Calculated properties

Formula & Space group & System & Functional & Result \\
\hline
Sr$_2$CaMgCu$_4$As$_4$ & C2/m, #12 & on the lattice of Sr2CaMgCu4P4 & BEEF-vdW & density of states within about 0.4 eV of the Fermi level 0.144 states/eV per atom \\
PbSi$_2$ & P3m1, #156 & on the lattice of SnSi2 & DFT (LDA) & density of states within about 0.4 eV of the Fermi level 0.122 states/eV per atom \\
Cu6Hf2TaAs6 & P-31m & +3% biaxial strain in the (11-20) plane & DFT-HSE06 & density of states within about 0.4 eV of the Fermi level 0.262 states/eV per atom \\
TaIr$_3$ & R$\bar{3}$m, #166 & - & r2SCAN+D3(BJ) & density of states within about 0.4 eV of the Fermi level 0.358 states/eV per atom; energy relative to the Pm-3m structure 7.37 meV/atom \\